Simulation summary

Compound	Space group	Case	Functional	Remark	Energy relative to the P4/mmm structure [meV/atom]
bismuth antimonide	#160	-	PET-OMat-S (machine-learned potential)	-	-62.17
Ce3ZrO8	C2/c	-	SevenNet-0+D3(BJ) (machine-learned potential)	-	-7.55
Ba₂O₆SnTi	#99	-	SevenNet-l3i5+D3(BJ) (machine-learned potential)	-	-9.82
Ba2ZrTiO6	P4mm	-	MACE-MPA-0 (machine-learned potential)	-	4.04
CuCl2	Fm-3m	-	r2SCAN+D3(BJ)	doubtful: it includes the strain energy of another functional's geometry	224.7
FeNi	#166	-	LDA	doubtful: it includes the strain energy of another functional's geometry	58.32
PZT 50/50	#123	relaxed from Pmmm	r²SCAN	-	0.00
HfO₆Pb₂Ti	#160	-	SevenNet-0 (machine-learned potential)	-	-28.12
O₆Sr₂TiZr	#38	-	MACE-MPA-0 (machine-learned potential)	-	-1.39
Sr2InTaO6	Fm-3m	-	GGA-PBE	-	-53.90
CuIn	#221	-	PBE+D3(BJ)	doubtful: it includes the strain energy of another functional's geometry	7.48
LiCuH2	I-42d	-	optB88-vdW	doubtful: it includes the strain energy of another functional's geometry	-94.05